CaIrO3 (R-3), (0001) surface, 9.7 Å film; r²SCAN; maximum local spin moment: 0.512 Bohr magnetons
VLi3OF5 (P1); r²SCAN+rVV10; maximum local spin moment: 0.802 Bohr magnetons
MnTlCs2Cl6(110) surface (Fm-3m), 7.5 Å film; r²SCAN+SOC; maximum local spin moment: 3.815 Bohr magnetons; magnitude of the largest atomic orbital magnetic moment: 0.005 Bohr magnetons
PtCoF6 (R-3); HISS; maximum local spin moment: 2.733 Bohr magnetons
silver aluminate (AgAlO2) (P63/mmc), molybdenum at the silver position, 1 in 8; r²SCAN (remark: doubtful: two programs disagree under PBEsol); maximum local spin moment: 2.531 Bohr magnetons
TaCrCa2O6 (C2/m), titanium at the chromium position, 1 in 4; vdW-DF-C09 (remark: not the ground state); maximum local spin moment: 2.572 Bohr magnetons
barium hexafluoronickelate(IV) (BaNiF6), thin (11-20)-oriented layer, about 11 Å thick, with Cl for the outermost F; HSE12 (remark: doubtful: the run may have ended in a false, metastable or unconverged electronic or spin state); maximum local spin moment: 0.838 Bohr magnetons
TaMoVO6(100) surface (P-421m), 4.8 Å film; HSE (remark: doubtful: differences from other cells or methods may come from unequal k-meshes, smearings or other settings); maximum local spin moment: 1.431 Bohr magnetons